gaseous PN, name: phosphorus mononitride
functional: G0W0@ωB97X-D3(BJ)//ωB97X-D3(BJ)
remark: not checked against measurements
ionization energy of occupied level 4, counted from the highest, degenerate levels grouped: 26.3 eV